First-principles data

CaHfO3 (R-3), (0001) surface, 10.1 Å film by r²SCAN+D3(BJ) => electron affinity 0.41 eV
TiAuZnGa (#2) by HSE06 => density of states within about 0.4 eV of the Fermi level 0.447 states/eV per atom
Be12Fe (#139), Ti replacing Fe, substitution level 1/4 by HSE06 => density of states within about 0.4 eV of the Fermi level 0.126 states/eV per atom, spin polarisation near the Fermi level -5.88 %, net spin moment of the cell 7.196 μB, largest spin moment on one atom 3.121 μB
Ti2VSi2Ge(010) surface (#65), film thickness 10.7 Å by HSE06 (remark: doubtful: it includes the strain energy of another functional's geometry) => surface energy 1.13 J/m2
K2AlH5 (P4/mmm), Pb substituting for Al, 1 in 4 by HSE06 => calculated widest gap near the Fermi level 0.728 eV, calculated gap between filled and empty levels 0.212 eV, net spin moment of the cell 1 μB, largest spin moment on one atom 0.124 μB
Sc4AgZn5 (#123), neutral Zn vacancy (site 2 of 3), 40-site supercell by r2SCAN => mean outward shift of the defect site's first shell of neighbours -0.066 Å, largest shift of a host atom 0.102 Å
CoS2O6F2 (P-3) by rVV10 => bulk modulus 24 GPa
TaRu2Ge, (100)-oriented slab, ~8 Å thick, indexed on the ordered crystal's axes by HSE12 => calculated band gap 0.00 eV
AgZnInS3 (#1) by HSEsol => onset of strong absorption (10 per μm) 3.277 eV, reflectance at 589 nm 20.14 %, refractive index at 589 nm 2.619, extinction coefficient at 589 nm 0.146, refractive index at 193 nm 2.663, extinction coefficient at 193 nm 1.338
WTi2VO8 (Cmmm), (100) surface, 9.8 Å film by PBEsol (remark: not the ground state) => net magnetic moment 0.22 μB/atom
MoIr2Co(100) surface (#139), film thickness 5.7 Å by r2SCAN => density of states within about 0.2 eV of the Fermi level 1.098 states/eV per atom, spin polarisation near the Fermi level 0.05 %, largest spin moment on one atom 2.066 μB
TlIn4I5(100) surface (#71), film thickness 4.8 Å by PBEsol => electron affinity 2.68 eV
Pb4SSe2Te(11-20) surface (#160), film thickness 8.7 Å by r2SCAN => surface energy 0.28 J/m2
NbWCo4 (#164), neutral antisite W on the Nb sublattice, 36-atom supercell, referenced to the pure elements by r2SCAN => formation energy 0.52 eV
Ba2MgAl3Ge4 (#21), Pb replacing Al (5-fold site), substitution level 1/9 by r2SCAN => density of states within about 0.4 eV of the Fermi level 0.285 states/eV per atom
Ca2Pd2Ag (#71) by r2SCAN => density of states within about 0.2 eV of the Fermi level 0.304 states/eV per atom